First-principles data

antiperovskite Na₃OCl(110)/tetragonal CuInSe₂(101) by r2SCAN+rVV10 with HSE06 band edges -> valence band discontinuity ΔEv (positive if higher in Na₃OCl) -0.830 eV, conduction band discontinuity ΔEc (positive if higher in Na₃OCl) 2.09 eV
rhombohedral Ga₂O₃(011̄2)/cubic BeS(110) interface by r2SCAN+rVV10 -> work of separation W_sep 1.58 J/m^2, shortest interatomic distance across the interface 1.58 Å, interface dipole potential -1.52 eV
orthorhombic Ba2SiO4 (Pnma) by r²SCAN -> rigidity modulus 38 GPa, E 98 GPa
tetragonal K₂PdCl₄(001)/tetragonal CuGaTe₂(110) interface, lattice match 2 by r2SCAN+rVV10 -> work of separation W_sep 0.162 J/m^2, shortest interatomic distance across the interface 3.26 Å, interface dipole potential -1.14 eV
cubic Fe₃O₄(100)/hexagonal MoN(101̄0) interface by r2SCAN+rVV10 -> work of separation W_sep 2.01 J/m^2, shortest interatomic distance across the interface 1.85 Å, Φ(Fe₃O₄) − Φ(MoN) -1.07 eV
fcc Pd(100)/cubic TiC(100) interface by r2SCAN+rVV10 -> work of separation W_sep 3.18 J/m^2, shortest interatomic distance across the interface 2.14 Å, Φ(Pd) − Φ(TiC) 0.580 eV
Fm-3m Ag(100) on I4/mmm Ca4As2O(001) by r2SCAN+rVV10 (remark: this method failed a lab check: work of separation) -> work of separation W_sep 1.04 J/m^2
body-centered tetragonal In(001)/rutile IrO₂(110) interface by r2SCAN+rVV10 -> work of separation W_sep 2.36 J/m^2, shortest interatomic distance across the interface 2.19 Å, Φ(In) − Φ(IrO₂) -2.16 eV